Simulation summary

GGA-PBEsol run on α-cristobalite SiO2(101) with a single-silanol density of 4.9 nm⁻², band of the torsion of OH bonded to Hf (one mode per cell) at the reacting site after the step O-HfI3* + H2O → O-HfI2(OH)* + HI (earlier: HfI4 binds at O-H and loses I as HI), 1.6 nm² cell (remark: not checked against measurements; the product may have lower forms; less sure, as it couples to atoms that were held) finished: infrared band strength per cell for out-of-plane polarisation = 9.3 km/mol
r2SCAN+rVV10 run on Si(100)-(2×1):H with one H bonded to each Si of every dimer, band of the C-C stretch of CH bonded to two C and Ru (mixed with the bend of CH bonded to two C and Ru; C-C stretch of CH2 bonded to two C; the highest in wavenumber of 3 such; one mode per cell) at the reacting site after the step Si-H* + Ru(EtCp)(dmpd) → Si-Ru(EtCp)* + Hdmpd (dmpd = 2,4-dimethylpentadienyl), 1.2 nm² cell (remark: not checked against measurements; the product may have lower forms) finished: infrared band strength per cell for out-of-plane polarisation = 0.5 km/mol